Computed values

We ran HSE06 hybrid DFT on W on Hf's site in monoclinic HfO2 (space group P21/c) (charge 0, spin 1, about C1 symmetry, nucleus: Hf with 7 O at 2.04 to 2.25 Å, 3.41 Å from the atom with the most spin, mean of 2 alike) (remark: hardly checked against measurements for such a metal; the isotropic part lacks core polarization) and found that its principal component of A(¹⁷⁷Hf) with the smallest absolute value is 7.92 MHz, its ¹⁷⁷Hf A-tensor eigenvalue of intermediate magnitude is 8.40 MHz and its ¹⁷⁷Hf principal hyperfine coupling constant (largest in magnitude) is 9.01 MHz. We ran HSE06 hybrid DFT on Al incorporated on the Hf sublattice in ordered Hf<sub>0.5</sub>Zr<sub>0.5</sub>O<sub>2</sub> (space group Pc, No. 7) (polar orthorhombic phase, Hf and Zr in alternate (001) planes, charge 0, spin 1/2, about C1 symmetry, nucleus: Hf with 7 O at 2.04 to 2.27 Å, 3.73 Å from the atom with the most spin) (remark: a lower, rearranged state exists; the isotropic part lacks core polarization) and found that its principal component of A(¹⁷⁷Hf) with the smallest absolute value is -3.66 MHz, its ¹⁷⁷Hf A-tensor eigenvalue of intermediate magnitude is -3.98 MHz and its ¹⁷⁷Hf principal hyperfine coupling constant (largest in magnitude) is -4.02 MHz.